{"compound": "zeta′-Au5Sn", "method": "DFT-PBEsol", "average DOS within approximately ±0.2 eV of the Fermi level [states/eV per atom]": 0.272}
{"compound": "Ge2SiC", "space_group": "P-4m2, tetragonal", "system": "+2.25% uniaxial strain parallel to [110]", "method": "GFN1-xTB (tight binding)", "average DOS within approximately ±0.2 eV of the Fermi level [states/eV per atom]": 0.090, "E_strained − E_unstrained [meV per atom]": 2.675, "stress along the uniaxial loading direction (positive for tension) [GPa]": 2.185}
{"compound": "IrNiCuAl", "space_group": "F-43m, cubic", "system": "using the IrPtCuAl cell parameters", "method": "HSEsol", "average DOS within approximately ±0.2 eV of the Fermi level [states/eV per atom]": 0.317, "spin polarisation near the Fermi level [%]": -23.52, "maximum atom-resolved spin moment [μB]": 0.695}
{"compound": "Si2MoVN4", "space_group": "P3m1", "method": "DFT-r2SCAN", "average DOS within approximately ±0.2 eV of the Fermi level [states/eV per atom]": 0.265}
{"compound": "TiRh5", "space_group": "Cmmm", "system": "+1% uniaxial strain along [001]", "method": "DFT-r2SCAN", "average DOS within approximately ±0.2 eV of the Fermi level [states/eV per atom]": 1.027, "E_strained − E_unstrained [meV per atom]": 1.107, "stress along the uniaxial loading direction (positive for tension) [GPa]": 2.563}
{"compound": "Zr6GaSb", "space_group": "Pm-3", "method": "DFT-PBEsol", "average DOS within approximately ±0.2 eV of the Fermi level [states/eV per atom]": 1.320, "modulus of rigidity (Hill average) [GPa]": 45.63, "isotropic Young's modulus in the Voigt–Reuss–Hill (VRH) scheme [GPa]": 120.4, "C11 [GPa]": 200.1, "C12 [GPa]": 66.60, "C44 [GPa]": 35.22}
{"compound": "TaNi2Ag", "space_group": "P4/mmm", "method": "DFT-r2SCAN", "average DOS within approximately ±0.2 eV of the Fermi level [states/eV per atom]": 0.879, "average electron speed at the Fermi level [10⁵ m/s]": 2.786}
{"compound": "NbNi2", "space_group": "Immm", "system": "+3.6% biaxial strain in the (001) plane", "method": "DFT-PBEsol", "average DOS within approximately ±0.2 eV of the Fermi level [states/eV per atom]": 0.747, "average electron speed at the Fermi level [10⁵ m/s]": 3.710, "E_strained − E_unstrained [meV per atom]": 35.31, "average in-plane stress (σ_xx + σ_yy)/2 (tensile > 0) [GPa]": 11.95}